First-principles data

| Crystal | Space group | Functional | Result |
|---|---|---|---|
| VFePd2 | P4/mmm, No. 123 | DFT (r2SCAN) | number of electrons in occupied 3d states per V atom 3.8; DOS-weighted average of E − EF over occupied V 3d states -1.95 eV; number of electrons in occupied 3d states per Fe atom 6.5; DOS-weighted average of E − EF over occupied Fe 3d states -3.46 eV; number of electrons in occupied 4d states per Pd atom 9.3; DOS-weighted average of E − EF over occupied Pd 4d states -3.76 eV |
| C12H10CdCl2N2O6 | P21/c, No. 14 | r²SCAN+rVV10 | number of electrons in occupied 2p states per N atom 3.6; VBM-referenced center of mass of the occupied N 2p partial DOS -3.98 eV; number of electrons in occupied 1s states per H atom 0.6; VBM-referenced center of mass of the occupied H 1s partial DOS -6.02 eV; number of electrons in occupied 4d states per Cd atom 10; VBM-referenced center of mass of the occupied Cd 4d partial DOS -5.89 eV |
| TiRhPdCu | Pmmm, No. 47 | DFT (r2SCAN) | number of electrons in occupied 3d states per Ti atom 2.8; DOS-weighted average of E − EF over occupied Ti 3d states -3.15 eV; number of electrons in occupied 4d states per Rh atom 8.4; DOS-weighted average of E − EF over occupied Rh 4d states -3.19 eV; number of electrons in occupied 4d states per Pd atom 9.3; DOS-weighted average of E − EF over occupied Pd 4d states -4.10 eV |
| Ni3CuAl4 | P4/mmm | DFT (r2SCAN) | number of electrons in occupied 3d states per Ni atom 9.0; DOS-weighted average of E − EF over occupied Ni 3d states -2.45 eV; number of electrons in occupied 3d states per Cu atom 9.7; DOS-weighted average of E − EF over occupied Cu 3d states -4.26 eV; number of electrons in occupied 3p states per Al atom 2.4; DOS-weighted average of E − EF over occupied Al 3p states -4.63 eV |
| CsAg2RuBr8 | P-1, No. 2 | r²SCAN+rVV10 | number of electrons in occupied 5p states per Cs atom 6.0; DOS-weighted average of E − EF over occupied Cs 5p states -7.21 eV; number of electrons in occupied 4d states per Ag atom 9.8; DOS-weighted average of E − EF over occupied Ag 4d states -2.56 eV; number of electrons in occupied 4d states per Ru atom 6.5; DOS-weighted average of E − EF over occupied Ru 4d states -3.36 eV |
| BaCm2Si3O10 | P21/m, No. 11 | DFT (r2SCAN) | number of electrons in occupied 3p states per Si atom 0.9; VBM-referenced center of mass of the occupied Si 3p partial DOS -4.85 eV; number of electrons in occupied 2p states per O atom 5.1; VBM-referenced center of mass of the occupied O 2p partial DOS -3.18 eV |
| PbCdMnF6 | P-31c | r²SCAN+U | number of electrons in occupied 3d states per Mn atom 5.1; VBM-referenced center of mass of the occupied Mn 3d partial DOS -1.87 eV; number of electrons in occupied 2p states per F atom 5.7; VBM-referenced center of mass of the occupied F 2p partial DOS -4.25 eV |
| PdAuSn2 | P-3m1 | DFT (r2SCAN) | number of electrons in occupied 5p states per Sn atom 2.6; DOS-weighted average of E − EF over occupied Sn 5p states -3.32 eV |
| FrRbSeO3 | P-3m1, No. 164 | DFT (r2SCAN) | number of electrons in occupied 4p states per Rb atom 6.0; VBM-referenced center of mass of the occupied Rb 4p partial DOS -9.42 eV; number of electrons in occupied 4p states per Se atom 2.2; VBM-referenced center of mass of the occupied Se 4p partial DOS -4.42 eV; number of electrons in occupied 2p states per O atom 5.0; VBM-referenced center of mass of the occupied O 2p partial DOS -2.02 eV |
| Sr3LaAs3 | P213, No. 198 | r²SCAN+rVV10 | number of electrons in occupied 5d states per La atom 2.0; number of electrons in occupied 4f states per La atom 0.2; VBM-referenced center of mass of the occupied La 4f partial DOS -0.99 eV; number of electrons in occupied 4s states per As atom 1.7; VBM-referenced center of mass of the occupied As 4s partial DOS -9.38 eV; number of electrons in occupied 4p states per As atom 4.6 |
| FeHBr4 | Cc, No. 9 | r²SCAN+U+rVV10 | number of electrons in occupied 3d states per Fe atom 5.9; VBM-referenced center of mass of the occupied Fe 3d partial DOS -5.46 eV; number of electrons in occupied 1s states per H atom 0.6; VBM-referenced center of mass of the occupied H 1s partial DOS -5.40 eV; number of electrons in occupied 4p states per Br atom 5.4; VBM-referenced center of mass of the occupied Br 4p partial DOS -1.63 eV |
| La2AgIn7 | P4mm | DFT (r2SCAN) | number of electrons in occupied 5s states per In atom 1.1; DOS-weighted average of E − EF over occupied In 5s states -6.09 eV; number of electrons in occupied 5p states per In atom 2.1; DOS-weighted average of E − EF over occupied In 5p states -3.30 eV |
| Hf3Mn8Al | P3m1 | DFT (r2SCAN) | number of electrons in occupied 5d states per Hf atom 3.3; DOS-weighted average of E − EF over occupied Hf 5d states -2.01 eV; number of electrons in occupied 3d states per Mn atom 5.7; DOS-weighted average of E − EF over occupied Mn 3d states -2.68 eV; number of electrons in occupied 3p states per Al atom 2.7; DOS-weighted average of E − EF over occupied Al 3p states -3.10 eV |
| HfNi2Ga5 | I4/mmm | DFT (r2SCAN) | number of electrons in occupied 5d states per Hf atom 3.4; DOS-weighted average of E − EF over occupied Hf 5d states -2.88 eV; number of electrons in occupied 3d states per Ni atom 8.9; DOS-weighted average of E − EF over occupied Ni 3d states -2.24 eV; number of electrons in occupied 4s states per Ga atom 1.0; DOS-weighted average of E − EF over occupied Ga 4s states -7.23 eV |
| K3Lu(PO4)2 | P-3 | DFT (r2SCAN) | number of electrons in occupied 3p states per P atom 1.1; VBM-referenced center of mass of the occupied P 3p partial DOS -4.66 eV; number of electrons in occupied 2p states per O atom 5.1; VBM-referenced center of mass of the occupied O 2p partial DOS -2.35 eV |
| Ca2BiTaO6 | Cmc21 | DFT (r2SCAN) | number of electrons in occupied 2p states per O atom 5.1; VBM-referenced center of mass of the occupied O 2p partial DOS -2.39 eV |
| YPtAl3 | I4mm | DFT (r2SCAN) | number of electrons in occupied 4d states per Y atom 2.0; DOS-weighted average of E − EF over occupied Y 4d states -2.19 eV; number of electrons in occupied 5d states per Pt atom 9.1; DOS-weighted average of E − EF over occupied Pt 5d states -4.11 eV; number of electrons in occupied 3p states per Al atom 2.2; DOS-weighted average of E − EF over occupied Al 3p states -3.28 eV |
| C24H28B2N4Ni | P-1, No. 2 | r²SCAN+rVV10 | number of electrons in occupied 2p states per N atom 3.5; VBM-referenced center of mass of the occupied N 2p partial DOS -5.74 eV; number of electrons in occupied 1s states per H atom 0.7; VBM-referenced center of mass of the occupied H 1s partial DOS -5.92 eV; number of electrons in occupied 3d states per Ni atom 8.5; VBM-referenced center of mass of the occupied Ni 3d partial DOS -1.15 eV |
| CaZn2Ga6 | P4/mmm | DFT (r2SCAN) | number of electrons in occupied 3d states per Zn atom 9.9; DOS-weighted average of E − EF over occupied Zn 3d states -7.77 eV; number of electrons in occupied 4s states per Ga atom 1.3; DOS-weighted average of E − EF over occupied Ga 4s states -5.57 eV; number of electrons in occupied 4p states per Ga atom 2.1; DOS-weighted average of E − EF over occupied Ga 4p states -4.01 eV |
| LuAl | Pbcm, No. 57 | DFT (r2SCAN) | number of electrons in occupied 5d states per Lu atom 2.1; DOS-weighted average of E − EF over occupied Lu 5d states -1.90 eV; number of electrons in occupied 4f states per Lu atom 14; DOS-weighted average of E − EF over occupied Lu 4f states -4.96 eV; number of electrons in occupied 3p states per Al atom 2.3; DOS-weighted average of E − EF over occupied Al 3p states -2.62 eV |
| Ti2Fe5AlB2 | P4/mbm, No. 127 | DFT (r2SCAN) | number of electrons in occupied 2p states per B atom 2.7; DOS-weighted average of E − EF over occupied B 2p states -4.19 eV |
| LaSb2O6 | P-31m | DFT (r2SCAN) | number of electrons in occupied 5p states per Sb atom 1.1; DOS-weighted average of E − EF over occupied Sb 5p states -7.89 eV; number of electrons in occupied 2p states per O atom 4.9; DOS-weighted average of E − EF over occupied O 2p states -5.89 eV |
| C14H14OSe | P-1, No. 2 | r²SCAN+rVV10 | number of electrons in occupied 4p states per Se atom 3.9; VBM-referenced center of mass of the occupied Se 4p partial DOS -2.54 eV |
| Ba2AuAl7 | P4mm | DFT (r2SCAN) | number of electrons in occupied 5p states per Ba atom 5.9; DOS-weighted average of E − EF over occupied Ba 5p states -13.29 eV; number of electrons in occupied 5d states per Au atom 9.6; DOS-weighted average of E − EF over occupied Au 5d states -5.24 eV; number of electrons in occupied 3p states per Al atom 2.4; DOS-weighted average of E − EF over occupied Al 3p states -2.78 eV |